4H-zinc monosulfide, started as P63mc (form 2) / r2SCAN meta-GGA (remark: doubtful: it includes the strain energy of another functional's geometry) / E − E(P63mc, form 1) 0.37 meV atom⁻¹
moissanite-6H (carborundum), started as P63mc (form 2) / rSCAN (remark: doubtful: it includes the strain energy of another functional's geometry) / E − E(P63mc, form 1) -0.24 meV atom⁻¹